DFT results

crystal, system, functional, remark, result
hydroxylated monoclinic ZrO₂(1̄11) (4.5 bridging OH per nm²) with adsorbed HI, "coverage 0.75 per nm², reacted: split into I (on Zr) and H (on O), 1 I-H bond opened", HSE06-D3//r2SCAN+rVV10, not checked against measurements; other products may be lower, adsorption energy of the reacted state relative to the gas-phase molecule (negative if exothermic) -2.18 eV
gaseous c-C5HF7, "name: 1,3,3,4,4,5,5-heptafluorocyclopentene", ωB97X-D3(BJ), -, shortest C–C bond distance 1.332 Å; longest C–C bond distance 1.562 Å; C–H bond length 1.090 Å; shortest C–F bond length 1.321 Å; longest C–F bond length 1.355 Å